Computed values

| crystal | system | theory | remark | areal density of O(film)–Ti(electrode) contacts [per nm²] | min. contact length (film O to electrode Ti) [angstrom] | average O(film)–Ti(electrode) contact distance [angstrom] | areal density of Zn(film)–Ti(electrode) contacts [per nm²] | min. contact length (film Zn to electrode Ti) [angstrom] | average Zn(film)–Ti(electrode) contact distance [angstrom] |
|---|---|---|---|---|---|---|---|---|---|
| wurtzite-structured ZnO(0001) thin film with titanium (0001) top and bottom electrodes shorted together | 8 cation planes thick, hcp Ti strained to fit the film, single domain, at the interface that the polarization points toward | r2SCAN+rVV10 | not checked against measurements; an electrode reconstructed; an interface reacted; the film reconstructed here | 51.7 | 1.96 | 2.04 | 29.6 | 2.71 | 2.93 |